First-principles data

Formula  Symmetry  Case  Theory  Cell volume per atom [Å^3/atom]
NbP  I4$_1$md  -2% biaxial strain in the (110) plane  PET-OMat-S (machine-learned potential)  15.7